Calculated properties

binary-encounter-Bethe (BEB) theory on G0W0 levels//ωB97X-D3(BJ) run on gaseous GeMe2(CF3), name: dimethyl(trifluoromethyl)germanium (remark: this method missed its lab check) finished: maximum total electron ionization cross section σ_max = 14.4 Å²
binary-encounter-Bethe (BEB) theory on G0W0 levels//ωB97X-D3(BJ) run on gaseous RhCp(C2H4), name: (cyclopentadienyl)(ethylene)rhodium (remark: not checked against measurements) finished: maximum total electron ionization cross section σ_max = 26.1 Å², incident electron energy at maximum ionization cross section = 70 eV
binary-encounter-Bethe (BEB) theory on G0W0 levels//ωB97X-D3(BJ) run on gaseous MgI(OH), name: hydroxoiodomagnesium (remark: this method missed its lab check) finished: maximum total electron ionization cross section σ_max = 10.4 Å²
binary-encounter-Bethe (BEB) theory on G0W0 levels//ωB97X-D3(BJ) run on gaseous Hf(NMe2)3, name: tris(dimethylamido)hafnium (remark: not checked against measurements) finished: maximum total electron ionization cross section σ_max = 32.3 Å², incident electron energy at maximum ionization cross section = 70 eV
binary-encounter-Bethe (BEB) theory on Hartree-Fock orbitals with an ωB97M-V threshold run on gaseous SeCl, name: selenium monochloride (remark: this method missed its lab check) finished: maximum total electron ionization cross section σ_max = 7.18 Å²
binary-encounter-Bethe (BEB) theory on Hartree-Fock orbitals with an ωB97M-V threshold run on gaseous CoCp(py), name: (cyclopentadienyl)(pyridine)cobalt (remark: not checked against measurements) finished: maximum total electron ionization cross section σ_max = 26.4 Å², incident electron energy at maximum ionization cross section = 82 eV
binary-encounter-Bethe (BEB) theory on G0W0 levels//ωB97X-D3(BJ) run on gaseous Cu(acac)(thf), name: (acetylacetonato)(tetrahydrofuran)copper (remark: not checked against measurements) finished: maximum total electron ionization cross section σ_max = 33.6 Å², incident electron energy at maximum ionization cross section = 84 eV
binary-encounter-Bethe (BEB) theory on G0W0 levels//ωB97X-D3(BJ) run on gaseous TaF4(NHMe), name: tetrafluoro(methylamido)tantalum (remark: not checked against measurements) finished: maximum total electron ionization cross section σ_max = 13.6 Å², incident electron energy at maximum ionization cross section = 100 eV
binary-encounter-Bethe (BEB) theory on Hartree-Fock orbitals with an ωB97M-V threshold run on gaseous Si(OH)2(OEt), name: ethoxodihydroxosilicon (remark: this method missed its lab check) finished: maximum total electron ionization cross section σ_max = 12.7 Å²
binary-encounter-Bethe (BEB) theory on Hartree-Fock orbitals with an ωB97M-V threshold run on gaseous Al(iPr)Cl, name: chloro(isopropyl)aluminium (remark: this method missed its lab check) finished: maximum total electron ionization cross section σ_max = 14.5 Å²
binary-encounter-Bethe (BEB) theory on Hartree-Fock orbitals with an ωB97M-V threshold run on gaseous BH2(NHtBu), name: (tert-butylamino)borane (remark: this method missed its lab check) finished: maximum total electron ionization cross section σ_max = 15.0 Å²
binary-encounter-Bethe (BEB) theory on Hartree-Fock orbitals with an ωB97M-V threshold run on gaseous PbH3, name: lead trihydride (remark: this method missed its lab check; too low, as an outer core shell is left out) finished: maximum total electron ionization cross section σ_max = 5.94 Å²